Computed values

According to r2SCAN on HSE06 geometries, a Zr_C center in diamond (C) (charge +1, spin 1/2, about Cs symmetry, nucleus: C with 3 C at 1.46 to 1.53 Å and 1 Zr at 1.90 Å, with the most spin, mean of 2 alike) (remark: in a test radical the isotropic part was over 25% off the all-electron value) has an isotropic ¹³C hyperfine coupling a of 40.9 MHz and an axial ¹³C hyperfine coupling b (A∥ = a + 2b) of 28.7 MHz.